| Crystal | Theory | Remark | Activation barrier from the separately adsorbed reactants [eV] |
|---|---|---|---|
| cyclo[C(C(CH<sub>3</sub>)<sub>2</sub>)CHCHC(CH<sub>2</sub>)CHCH]_ad + O_ad → cyclo[C(C(CH<sub>2</sub>)(CH<sub>3</sub>))CHCHC(CH<sub>2</sub>)CHCH]_ad + OH_ad on the (0001) surface of Ru | r2SCAN+rVV10//rev-vdW-DF2 | the same calculation in rev-vdW-DF2 missed its lab check; the barrier may be too low, as DFT didn't follow the whole path | 1.57 |